First-principles data

TiAg$_2$ (P6/mmm) / EAM (force field) / volume: 17.8 Å³ per atom